First-principles data

With r2SCAN+rVV10, we obtain for Cs₂Pt₃S₄ in Fmmm a pressure derivative of the band gap of -26.5 meV/GPa, a calculated volume deformation potential of the band gap aV of 0.70 eV, a calculated slope of the minimum direct gap vs. ln(V/V0) of 1.35 eV and a bulk modulus of 26.4 GPa. With DFT-r2SCAN, we obtain for Ag₂AuPS₄ in Fmm2 a pressure derivative of the band gap of 41.1 meV/GPa, a calculated volume deformation potential of the band gap aV of -1.84 eV, a calculated slope of the minimum direct gap vs. ln(V/V0) of -0.59 eV and a bulk modulus of 44.8 GPa. With DFT-r2SCAN, we obtain for wurtsalt ZnZrN₂ a pressure derivative of the band gap of 1.2 meV/GPa, a calculated volume deformation potential of the band gap aV of -0.24 eV and a bulk modulus of 193 GPa. Calculations on NaBi₃V₂O₁₀ in P1 with DFT-r2SCAN yield a pressure derivative of the band gap of -11.2 meV/GPa, a calculated volume deformation potential of the band gap aV of 0.47 eV, a calculated slope of the minimum direct gap vs. ln(V/V0) of -0.06 eV and a bulk modulus of 42.3 GPa. With r2SCAN+rVV10, we obtain for Cs3P7 in P41 a pressure derivative of the band gap of -50.1 meV/GPa, a calculated volume deformation potential of the band gap aV of 0.69 eV, a calculated slope of the minimum direct gap vs. ln(V/V0) of 0.63 eV and a bulk modulus of 13.9 GPa. With DFT-r2SCAN, we obtain for Sr₃CaIrO₆ in R3̄c a pressure derivative of the band gap of -8.7 meV/GPa, a calculated volume deformation potential of the band gap aV of 0.98 eV, a calculated slope of the minimum direct gap vs. ln(V/V0) of 0.78 eV, a slope of ln(magnetic moment) vs. ln(volume) of 0.07 and a bulk modulus of 113 GPa. Calculations on Rb₂AgVSe₄ in Fddd with r2SCAN+rVV10 yield a pressure derivative of the band gap of -1.4 meV/GPa, a calculated volume deformation potential of the band gap aV of 0.03 eV, a calculated slope of the minimum direct gap vs. ln(V/V0) of 0.10 eV and a bulk modulus of 19.1 GPa. With r2SCAN+rVV10, we obtain for Rb₂PdSe₂ in Immm a pressure derivative of the band gap of 7.2 meV/GPa, a calculated volume deformation potential of the band gap aV of -0.23 eV, a calculated slope of the minimum direct gap vs. ln(V/V0) of -0.91 eV and a bulk modulus of 31.8 GPa. Calculations on BaCuCrF₇ in Cc with r2SCAN+U yield a pressure derivative of the band gap of 5.2 meV/GPa, a calculated volume deformation potential of the band gap aV of -0.36 eV, a calculated slope of the minimum direct gap vs. ln(V/V0) of -0.34 eV, a slope of ln(magnetic moment) vs. ln(volume) of 0.02 and a bulk modulus of 68.2 GPa. Calculations on Ti3SnO7 in P21/m with DFT-r2SCAN yield a pressure derivative of the band gap of -13.4 meV/GPa, a calculated volume deformation potential of the band gap aV of 2.08 eV, a calculated slope of the minimum direct gap vs. ln(V/V0) of 2.75 eV and a bulk modulus of 155 GPa. Calculations on Na₂Ti₃Cl₈ in C2/m with r2SCAN+U yield a pressure derivative of the band gap of -86.6 meV/GPa, a calculated volume deformation potential of the band gap aV of 2.14 eV, a calculated slope of the minimum direct gap vs. ln(V/V0) of 1.89 eV, a slope of ln(magnetic moment) vs. ln(volume) of 0.09 and a bulk modulus of 24.7 GPa. Calculations on Ba₂CoO₄ in Pnma with r2SCAN+U yield a pressure derivative of the band gap of -11.2 meV/GPa, a calculated volume deformation potential of the band gap aV of 0.73 eV, a calculated slope of the minimum direct gap vs. ln(V/V0) of 0.69 eV, a slope of ln(magnetic moment) vs. ln(volume) of 0.06 and a bulk modulus of 65.0 GPa. Calculations on Nd₃Au₃Bi₄ in I4̄3d with r2SCAN+rVV10 (remark: 4f levels left out) yield a pressure derivative of the band gap of 25.9 meV/GPa, a calculated volume deformation potential of the band gap aV of -2.03 eV, a calculated slope of the minimum direct gap vs. ln(V/V0) of -1.49 eV and a bulk modulus of 78.5 GPa. Calculations on Ba2SrS3 in P-3m1 with r2SCAN+rVV10 yield a pressure derivative of the band gap of -34.4 meV/GPa, a calculated volume deformation potential of the band gap aV of 1.68 eV, a calculated slope of the minimum direct gap vs. ln(V/V0) of 2.08 eV and a bulk modulus of 48.8 GPa. Calculations on Au₂Al₂Se₃S in C2 with DFT-r2SCAN yield a pressure derivative of the band gap of -53.8 meV/GPa, a calculated volume deformation potential of the band gap aV of 1.72 eV, a calculated slope of the minimum direct gap vs. ln(V/V0) of 3.34 eV and a bulk modulus of 32.0 GPa. With r2SCAN+rVV10, we obtain for Sr3ScBi3 in C2/m a pressure derivative of the band gap of -45.5 meV/GPa, a calculated volume deformation potential of the band gap aV of 1.41 eV, a calculated slope of the minimum direct gap vs. ln(V/V0) of 0.80 eV and a bulk modulus of 30.9 GPa. With r2SCAN+rVV10, we obtain for K₂MnSe₂ in Ibam a pressure derivative of the band gap of 141 meV/GPa, a calculated volume deformation potential of the band gap aV of -3.66 eV, a calculated slope of the minimum direct gap vs. ln(V/V0) of -3.34 eV, a slope of ln(magnetic moment) vs. ln(volume) of 0.13 and a bulk modulus of 26.0 GPa. Calculations on Li₂TlPSe₄ in I4̄2m with r2SCAN+rVV10 yield a pressure derivative of the band gap of -6.5 meV/GPa, a calculated volume deformation potential of the band gap aV of 0.19 eV, a calculated slope of the minimum direct gap vs. ln(V/V0) of 0.96 eV and a bulk modulus of 28.7 GPa. With DFT-r2SCAN, we obtain for Ag₃SF in R3 a pressure derivative of the band gap of 29.6 meV/GPa, a calculated volume deformation potential of the band gap aV of -1.45 eV, a calculated slope of the minimum direct gap vs. ln(V/V0) of -1.74 eV and a bulk modulus of 49.0 GPa. With DFT-r2SCAN, we obtain for Tb₃GaO₆ in Cmc2₁ (remark: 4f levels left out) a pressure derivative of the band gap of 22.1 meV/GPa, a calculated volume deformation potential of the band gap aV of -3.39 eV, a calculated slope of the minimum direct gap vs. ln(V/V0) of -3.89 eV and a bulk modulus of 153 GPa. Calculations on CsLi₇(P₂O₇)₂ in P1̄ with DFT-r2SCAN yield a pressure derivative of the band gap of 86.7 meV/GPa, a calculated volume deformation potential of the band gap aV of -4.81 eV, a calculated slope of the minimum direct gap vs. ln(V/V0) of -4.90 eV and a bulk modulus of 55.5 GPa. Calculations on C₆H₉F₆NdO₉ in P1̄ with r2SCAN+rVV10 (remark: 4f levels left out) yield a pressure derivative of the band gap of 18.8 meV/GPa, a calculated volume deformation potential of the band gap aV of -0.42 eV, a calculated slope of the minimum direct gap vs. ln(V/V0) of -0.58 eV and a bulk modulus of 22.2 GPa. With DFT-r2SCAN, we obtain for BiAlTeO₆ in P3̄1c a pressure derivative of the band gap of 5.2 meV/GPa, a calculated volume deformation potential of the band gap aV of -0.79 eV, a calculated slope of the minimum direct gap vs. ln(V/V0) of -0.82 eV and a bulk modulus of 152 GPa. Calculations on alpha-FeP₄ in P2₁/c with DFT-r2SCAN yield a pressure derivative of the band gap of 9.2 meV/GPa, a calculated volume deformation potential of the band gap aV of -1.32 eV, a calculated slope of the minimum direct gap vs. ln(V/V0) of -1.34 eV and a bulk modulus of 143 GPa. Calculations on TiGeSe3 in Pnma with r2SCAN+rVV10 yield a pressure derivative of the band gap of -16.0 meV/GPa, a calculated volume deformation potential of the band gap aV of 0.39 eV, a calculated slope of the minimum direct gap vs. ln(V/V0) of 0.36 eV and a bulk modulus of 24.7 GPa. With DFT-r2SCAN, we obtain for Ag₂MgSiSe₃S in Cm a pressure derivative of the band gap of 55.4 meV/GPa, a calculated volume deformation potential of the band gap aV of -3.08 eV, a calculated slope of the minimum direct gap vs. ln(V/V0) of -2.81 eV and a bulk modulus of 55.7 GPa. Calculations on CoTi₃Sn₂(PO₄)₆ in P1 with r2SCAN+U yield a pressure derivative of the band gap of 41.2 meV/GPa, a calculated volume deformation potential of the band gap aV of -2.04 eV, a calculated slope of the minimum direct gap vs. ln(V/V0) of -2.13 eV, a slope of ln(magnetic moment) vs. ln(volume) of 0.00 and a bulk modulus of 49.4 GPa. Calculations on trirutile CoSb₂O₆ with r2SCAN+U yield a pressure derivative of the band gap of 25.0 meV/GPa, a calculated volume deformation potential of the band gap aV of -4.90 eV, a calculated slope of the minimum direct gap vs. ln(V/V0) of -4.90 eV, a slope of ln(magnetic moment) vs. ln(volume) of 0.00 and a bulk modulus of 196 GPa. Calculations on SrCo₂V₂O₈ in I4₁cd with r2SCAN+U yield a pressure derivative of the band gap of -23.4 meV/GPa, a calculated volume deformation potential of the band gap aV of 2.20 eV, a calculated slope of the minimum direct gap vs. ln(V/V0) of 2.20 eV, a slope of ln(magnetic moment) vs. ln(volume) of 0.08 and a bulk modulus of 94.0 GPa. Calculations on LaAsOSe₂ in P4/nmm with r2SCAN+rVV10 yield a pressure derivative of the band gap of -18.9 meV/GPa, a calculated volume deformation potential of the band gap aV of 1.09 eV, a calculated slope of the minimum direct gap vs. ln(V/V0) of 0.90 eV and a bulk modulus of 57.9 GPa. Calculations on NiTeO3 in Pnma with r2SCAN+U yield a pressure derivative of the band gap of 2.8 meV/GPa, a calculated volume deformation potential of the band gap aV of -0.32 eV, a calculated slope of the minimum direct gap vs. ln(V/V0) of -0.64 eV, a slope of ln(magnetic moment) vs. ln(volume) of 0.07 and a bulk modulus of 114 GPa. With DFT-r2SCAN, we obtain for PrBi₂O₄Br in P4/mmm (remark: 4f levels left out) a pressure derivative of the band gap of -43.4 meV/GPa, a calculated volume deformation potential of the band gap aV of 2.70 eV, a calculated slope of the minimum direct gap vs. ln(V/V0) of 2.31 eV and a bulk modulus of 62.2 GPa.